Computed values

With HSE06@PBE, we obtain for the (111) surface of fluorite CdF2 [Fm-3m] (15.9 Å film) an electron affinity of 5.0 eV. As measured, CdF2 (fluorite, Fm-3m) has an electron affinity of 4 eV (single crystal, photoemission yield).
Calculations on a slab cut parallel to the (010) plane of AlBN2 (thickness t ≈ 10 Å (ordered-cell indices)) with PBE yield an electron affinity of 3.1 eV.
Calculations on a sheet of InGaSSe with HSEsol (remark: doubtful) yield an electron affinity of 3.7 eV.
With PBE0@PBE, we obtain for a slab cut parallel to the (110) plane of InN (indium nitride) (thickness ≈ 11 Å, Al substituted for the outermost In) an electron affinity of 4.7 eV.
With r2SCAN, we obtain for a 2D slab of 3R-MoSe2 (2-layer-thick film) (remark: doubtful) an electron affinity of 3.9 eV.
Calculations on a (11-20) slab of rhombohedral Sb (6.6 Å slab) with PBE+D4 yield an electron affinity of 4.5 eV.
Calculations on a (11-20) slab of ordered AlP0.5Sb0.5 [R3m] (16.6 Å slab) with PBE+D3 yield an electron affinity of 4.2 eV.
Calculations on a (11-20) slab of AsGaInSb [P3m1] (6.4 Å slab) with LDA yield an electron affinity of 4.7 eV.
With PBEsol, we obtain for a (311) slab of fluorite-type F2Sr (8.8 Å slab) an electron affinity of 0.6 eV.
With revPBE+D3(BJ), we obtain for a (100) slab of HLaS [P4/nmm] (16.3 Å slab) an electron affinity of 3.0 eV.
With r2SCAN, we obtain for a (100) slab of ordered GaP0.4As0.6 [Imm2] (5.9 Å slab) an electron affinity of 4.8 eV.
Calculations on a (110) slab of CsCl-type ClK (10.6 Å slab) with r²SCAN+D4 yield an electron affinity of 0.8 eV. Experiment gives ClK (Fm-3m) an electron affinity of 0.38 eV (single crystal, additively coloured crystal with K colloids, 300-450 C, assuming metal work function 2.2 eV, electronic conductivity temperature dependence).
Calculations on a 2D slab of Ga4In2S5Se [Cm] (1 monolayer) with PBE+D3(BJ) (remark: doubtful) yield an electron affinity of 4.2 eV.
Calculations on a (010) slab of ordered Mg0.6Zn0.4O [Immm] (8.6 Å slab) with HSE06 yield an electron affinity of 2.2 eV.
Calculations on the (100) surface of matlockite (PbFCl) [P4/nmm] (6.1 Å film) with PBEsol yield an electron affinity of 3.0 eV.
Calculations on a 2D slab of GaS (gallium sulfide) [P63mc] (3-layer-thick film) with LDA yield an electron affinity of 4.2 eV.